Calculated properties

r2SCAN ΔSCF on r2SCAN+rVV10 geometries run on clean (10-10) surface of AlN, Cl atom (bonded to Al, and to Al of the surface; one of 2 alike) of intact adsorbed AlCl3, areal coverage of 1.08 per square nanometer (remark: not checked against measurements; at best metastable, as a reacted form is lower) finished: chemical shift ΔE_b of the chlorine 2p3/2 binding energy relative to chlorine bonded to aluminum in AlCl3 vapour = -2.12 eV, initial-state Cl 2p3/2 chemical shift referenced to Al-bonded Cl in the free AlCl3 molecule = -0.46 eV, final-state component ΔE_final of the Cl 2p3/2 shift from Cl bonded to Al in AlCl3 gas = -1.66 eV
r2SCAN meta-GGA run on beta-Ga2O3 in C2/m, As on O's site, on the O site with 4 Ga neighbours at a mean 2.01 Å, net spin 1 μB at charge +4 and 0 μB at charge +3 (remark: it has rearranged away from the named sites; one charge is never the lowest (negative U); an unsure charge correction; such energies were too low in their lab check) finished: classical (Franck-Condon) emission energy for radiative electron capture at charge +4 = 0.63 eV
optB86b-vdW run on antiparallel bilayer of boron phosphide on WS2 in AbA Cb stacking, atomic planes listed from the bottom, A/B/C for anions, layers strained to share one in-plane unit cell (remark: not checked against measurements) finished: E_VBM − E_vac (top side) = -5.267 eV, E_C − E_vac,top = -4.379 eV
a mean-field microkinetic model on r2SCAN+rVV10//rev-vdW-DF2 (worse than guessing on published processes) run on thermal ALD of Ir on Ir(111) using Ir(C2H4)2(acac) and NH3, doses: 10 Pa for 2 s then 100 Pa for 10 s, with 5 s purges, acac: acetylacetonate (remark: this model missed its lab check; the model has no sink for the precursor's carbon, so any that stays limits growth; no growth of Ir, with solid C favoured; that may be false, as this functional puts deposition too far uphill; not yet steady) finished: net growth per cycle of iridium at a deposition temperature of 100 °C = 0.00 atoms/nm²
ωB97X-D3(BJ) run on TS of the ligand exchange MoO2Br2(g) + SiH(CH3)3(g) → MoH(O)2Br(g) + SiBr(CH3)3(g), on the singlet potential energy surface finished: r_Mo–Br (breaking bond) = 2.59 Å, bond order (Mayer) of the Mo–Br bond undergoing cleavage = 0.69, r_Si–H (breaking bond) = 1.74 Å, bond order (Mayer) of the Si–H bond undergoing cleavage = 0.33, length of the forming Mo–H bond = 1.76 Å, MBO of the forming Mo–H bond = 0.54
rev-vdW-DF2 run on dissociation of adsorbed SiH2I into adsorbed SiH2 and I on Mo(321) (remark: not checked against measurements) finished: ΔE of reaction with adsorbates at infinite separation = -2.02 eV
binary-encounter-Bethe (BEB) theory on Hartree-Fock orbitals with an ωB97M-V threshold run on gaseous VO(OiPr), name: isopropoxooxovanadium (remark: not checked against measurements; its ionization threshold is unsure; Hartree-Fock's electronic state may differ from DFT's) finished: peak electron-impact TICS = 14.4 Å², electron energy at the peak of the ionisation cross section = 84 eV
rev-vdW-DF2 on r2SCAN+rVV10 geometries run on Si30C10O55H30 supercell representing OSG (SiCOH) with 1 terminal methyl per 3 Si, reaction Si-CH3 + H2O → Si-OH + CH4 of one molecule with one Si-CH3 bond, single typical site: bond length 1.83 Å, Si under attack with 3 O and 1 C neighbors, departing C with 3 H and 1 Si neighbors and angles to the bond of 110°, 111° and 111° (remark: the same calculation in r2SCAN+rVV10 missed its lab check on reaction energies; the glass is a bond-switching model) finished: net reaction energy (zero at infinitely separated molecule and glass, byproduct evolved as free gas, exothermic negative) = -1.06 eV
r2SCAN meta-GGA run on interstitial O2 in amorphous InGaZnO_x (In:Ga:Zn = 1:3:2), charge -2, as a peroxide ion, with O bonded to Ga at 1.99 Å, Zn at 2.01 Å, Zn at 2.32 Å, and O bonded to Zn at 2.06 Å, Ga at 2.07 Å (remark: a learned potential made the glass) finished: internuclear separation of the bonded O–O pair = 1.485 Å, ω_max of the defect (harmonic, host fixed) = 861 cm^-1, mean Bader charge on those oxygen atoms = -0.72 e
HSE06 (partly with r2SCAN force constants) + T-matrix and Boltzmann transport run on zinc-blende GeSi in F-43m, cubic, Zr(Ge), ordered structure, neutral charge state, off-center Zr, defect concentration 1×10²⁰ cm⁻³, T = 300 K, RTA (remark: the same calculation in r2SCAN missed its lab check; from a small supercell, whose images affect the defect strongly; the real, disordered material conducts heat much less well) finished: frequency at which the cumulative κ_L reaches 50% of its total = 1.3 THz, phonon mean-free-path threshold below which 50% of heat conduction occurs = 880 nm
PBEsol ΔSCF on HSE06 geometries run on Al2O3 on (0001)-oriented GaN, O atom (bonded to 3 Al at 1.70 to 1.88 Å; 5.0 Å from the defect's centre; 5.1 Å into the amorphous Al2O3 from the interface at the Ga face (0001) of GaN) at an O vacancy (charge 0; 3.6 Å into the amorphous Al2O3 from the interface at the Ga face (0001) of GaN) in a stack (remark: atoms' shifts narrowly missed their lab check; one small model of the interface; the glass has partly ordered) finished: ΔBE(O 1s) vs. the interior mean of defect-free amorphous Al2O3 = -0.75 eV, O 1s core-level shift in the initial-state approximation, relative to the average for atoms inside the amorphous Al2O3 in the absence of the defect = -0.79 eV, screening contribution to the O 1s binding-energy shift with respect to the average inside the a-Al2O3 without the defect = 0.04 eV
RPBE ΔSCF on r2SCAN+rVV10 geometries run on bare NiSi(010), in the setting Pnma, whose b is the shortest axis, Cl atom (bonded to Si) of intact adsorbed SiCl4, coverage 0.89 per nm² (remark: its lab check passed, but had no case like this; the thin slab distorts; the surface is metastable, as it has a lower form; at best metastable, as a reacted form is lower; a charge-transfer final state, so the main line may lie higher) finished: E_B(Cl 2p3/2) (E_F = 0, calibrated to one experimental line) = 199.51 eV
DD-PBE0 run on O-vacancy defect in low-density a-InGaZnO4 (5.24 g cm⁻³) (remark: a learned potential made the glass; not checked against measurements) finished: SD across samples of the long-range migration barrier (from the deepest site), charge +2 = 0.27 eV
PBEsol ΔSCF on r2SCAN geometries run on zinc-blende gallium monoarsenide, Ga(As), charge -2, atom: As with 4 Ga at 2.43 to 2.49 Å, 4.0 Å from the defect (remark: such values missed their lab check; one k-point can split like atoms by about 0.3 eV) finished: As 3d XPS chemical shift relative to the defect-free host = -0.52 eV
r2SCAN on r2SCAN+rVV10 geometries run on clean (110) surface of RuAl, adsorbed atomic H, areal coverage of 1.00 per square nanometer finished: work function with the adsorbate present = 4.74 eV
r2SCAN+rVV10 run on wurtzite-type AlN with zinc substituted on 8.33% and silicon on 8.33% of the cation sites, (0001) film, 0% biaxial strain, one Al40Zn4Si4N48 SQS (remark: this method missed its lab check) finished: electromechanical coupling coefficient k_t² = 5.7 %